Calculated properties

Within r2SCAN+rVV10 with HSE06 band edges, orthorhombic Ag₂BaSnSe₄(001) with a trigonal TiSe₂(0001) overlayer (remark: this method failed a lab check: a barrier's change between two metals on one substrate) is found to have an electron barrier height of 0.825 eV and a hole barrier height of 0.0476 eV.
trigonal CaMg₂Sb₂(0001) with a body-centered cubic Mo(110) overlayer, lattice match 2 was studied in r2SCAN+rVV10 with HSE06 band edges (remark: this method failed a lab check: a barrier's change between two metals on one substrate), where its electron barrier height equals 0.0492 eV and its hole barrier height equals 1.13 eV.